First-principles data

## Ba2PCl [#166]
hybrid DFT (HSE06) results
ε∞: 4.88
refr. index: 2.21
birefringence Δn: 0.212
normal-incidence reflectance below the band gap: 0.142
electronic dipole polarizability: 18.7 Å³ per formula unit

## breyite (calcium metasilicate), at a temperature of 600 K
DFT (r2SCAN) results
a-axis lattice thermal conductivity: 1.8 W/(m K)
lattice thermal conductivity κl in the b direction: 1.8 W/(m K)
lattice part of the thermal conductivity along c: 1.8 W/(m K)

## FeIn2TeSe3 [P1]
r2SCAN+rVV10 and PBEsol+U results
maximum thickness-shear electromechanical coupling coefficient k²: 1.1 %
largest effective transverse piezoelectric coefficient of a clamped film: 0.20 C m⁻²
maximum energy harvesting figure of merit: 0.35 GPa

## KBi2CuS4 (potassium bismuth copper sulfide) [#36]
DFT (r2SCAN) results
remark: signs depend on the cell's orientation
electronic contribution to the Pockels coefficient r33: 4.73 pm/V
electronic contribution to the Pockels coefficient r23: 0.41 pm/V
electronic contribution to the Pockels coefficient r51: -0.21 pm/V
electronic contribution to the Pockels coefficient r42: 0.36 pm/V
electronic contribution to the Pockels coefficient r13: -0.19 pm/V